Computed values

According to r2SCAN+rVV10, the reaction CH3S* + H2 → MeSH + H* at a full inhibitor layer of methanethiol (bound by MeSH + OH* → CH3S* + H2O; 4.5 per nm²) on a-Al$_{2}$O$_{3}$ (7.2 OH/nm²) (supercell area of 1.11 nm²) (remark: one patch of a glass that a learned potential made; the slab has a lower form) has a length of the new H-Al bond in the product of 1.58 Å.